Simulation summary

Calculations on the Bi_{Ge}–B_{Ge} center in germanium (at the measured lattice, charge 0, atom: Ge with 3 Ge at 2.44 to 2.45 Å and 1 Bi at 2.70 Å, 2.7 Å from the defect) with r²SCAN yield a Ge Bader charge q (ground state) of -0.03 e and a change in Ge Bader charge relative to the perfect crystal of -0.03 e.

Calculations on a single interstitial Ge atom in a-Ta₂O₅ (charge +4, mean over cells) with r²SCAN (remark: a learned potential made the glass) yield a Bader charge of germanium (Ge) at the beginning of the diffusion hop of 2.53 e, a total magnetic moment in the initial state of migration of 0.0 μ_B, a NN distance of Ge (initial state, IS, of the migration path) of 1.76 Å and a strain energy of the glass in the initial state of migration of 8.40 eV.